{"compound": "GeH4 on AlN(0001), top Al atoms three-quarters NH2-terminated and one-quarter NH3-terminated", "system": "adsorbed as the whole molecule, 1.00 per square nanometre", "method": "r2SCAN+rVV10", "remark": "the slab has an unscreened polarization field", "d_min(Ge_ads···N_surf), nonbonded [Å]": 3.39, "maximum change in Ge–H bond length upon adsorption [Å]": 0.006}